Calculated properties

Within LDA on r2SCAN+rVV10 geometries, a free-standing (011) film of 10 cation layers cut from monoclinic (P21/c) ZrO2 (bare) (remark: not checked against measurements) is found to have a surface energy (mean of both faces) of 1.69 J/m2, an energy relative to the bulk monoclinic (P21/c) phase of 400.5 meV per cation and a magnitude of the difference between its faces' vacuum levels of 0.00 eV.
Within HSE06 on r2SCAN+rVV10 geometries, a vacuum-separated HfO2 (100) slab containing 3 cation planes and constructed from the non-centrosymmetric orthorhombic structure (space group Pca2_1) (uncapped clean surfaces, c-axis polar) (remark: not checked against measurements; it may have no barrier to the lower form; only metastable) is found to have a surface energy (mean of both faces) of 2.32 J/m2, an energy relative to the bulk monoclinic (P21/c) phase of 1291.7 meV per cation and a magnitude of the difference between its faces' vacuum levels of 0.00 eV.
a vacuum-separated Hf0.5Zr0.5O2 (100) slab containing 6 cation planes and constructed from the non-centrosymmetric orthorhombic structure (space group Pca2_1) (P along c, Hf and Zr ordered on alternate planes, 2 NH substituted for as many O per 26 Å² on each face) was studied in LDA on r2SCAN+rVV10 geometries (remark: not checked against measurements), where its surface energy (mean of both faces, relative to the crystal and free NH3 and H2O at 0 K) equals 3.01 J/m2, its energy relative to the bulk monoclinic (P21/c) phase and free NH3 and H2O at 0 K equals 841.9 meV per cation, its energy of the crystal that it was cut from relative to the bulk monoclinic (P21/c) phase equals 43.3 meV per cation and its energy change from the bare film (per O replaced by NH, taking up NH3 and giving off H2O, negative if favorable) equals 0.946 eV.